Computed values

1. Mg3CdTe4 in #215, Si_Te, alloy with ordered site occupancies: r2SCAN+rVV10 d_min(Si–Te), q = +4 2.69 Å, off-centre displacement of the Si atom at charge +4 2.39 Å, d_min(Si–Cd), q = +2 2.47 Å, off-centre displacement of the Si atom at charge +2 2.33 Å